{"compound": "Cs8(SH)4(SeH)3(OH)", "space_group": "Pm", "system": "no spin", "method": "r2SCAN+rVV10", "density [g/cm³]": 3.92, "cohesive energy [eV/atom]": 2.99}
{"compound": "GeSiS3", "space_group": "P2_1/c", "method": "r2SCAN+rVV10", "density [g/cm³]": 2.83, "energy above competing phases [meV/atom]": 26, "cohesive energy [eV/atom]": 4.15}
{"compound": "Li3Zn2SbO6", "space_group": "C2/m", "method": "DFT (r2SCAN)", "density [g/cm³]": 5.32, "energy above competing phases [meV/atom]": 13, "cohesive energy [eV/atom]": 4.15}
{"compound": "CaMgS2", "space_group": "R-3m", "method": "DFT (r2SCAN)", "density [g/cm³]": 2.63, "energy above competing phases [meV/atom]": 28, "cohesive energy [eV/atom]": 4.47}
{"compound": "CuGe2N3", "space_group": "Cmc2_1", "method": "DFT (r2SCAN)", "density [g/cm³]": 6.17, "energy above competing phases [meV/atom]": 105, "cohesive energy [eV/atom]": 4.33}
{"compound": "HfTaN3", "space_group": "R3c", "method": "DFT (r2SCAN)", "density [g/cm³]": 11.09, "energy above competing phases [meV/atom]": 40, "cohesive energy [eV/atom]": 7.25}
{"compound": "Sc4AlN3", "space_group": "Pmmn", "method": "DFT (r2SCAN)", "density [g/cm³]": 3.83, "energy above competing phases [meV/atom]": 33, "cohesive energy [eV/atom]": 5.99, "states at Fermi level [per eV per atom]": 0.24}
{"compound": "Ni3SiBi2", "space_group": "P6_3/mmc", "method": "DFT (r2SCAN)", "density [g/cm³]": 9.47, "energy above competing phases [meV/atom]": 82, "cohesive energy [eV/atom]": 4.07, "states at Fermi level [per eV per atom]": 0.40}
{"compound": "GdHf3Ti7PO24", "space_group": "P1", "method": "DFT (r2SCAN)", "density [g/cm³]": 5.86, "energy above competing phases [meV/atom]": 95, "cohesive energy [eV/atom]": 6.88}
{"compound": "W3GaSi5", "space_group": "C2", "method": "DFT (r2SCAN)", "density [g/cm³]": 10.31, "energy above competing phases [meV/atom]": 55, "cohesive energy [eV/atom]": 5.78, "states at Fermi level [per eV per atom]": 0.24}
{"compound": "CsAgZrTe2S", "space_group": "P2_1/m", "method": "r2SCAN+rVV10", "density [g/cm³]": 5.64, "energy above competing phases [meV/atom]": -23, "cohesive energy [eV/atom]": 4.18}
{"compound": "Hf2Au2N", "space_group": "P-3m1", "method": "DFT (r2SCAN)", "density [g/cm³]": 15.42, "cohesive energy [eV/atom]": 5.84, "states at Fermi level [per eV per atom]": 0.68}